Computed values

3C-SiC (space group F-43m), interstitial Si, 3C polytype, charge +4, Td symmetry, atom: the defect's Si, with 4 C and 6 Si as neighbours by RPBE at r²SCAN's lattice -> Einstein wavenumber ν̃_E in the stiffest direction with the remaining atoms held fixed 553 cm-1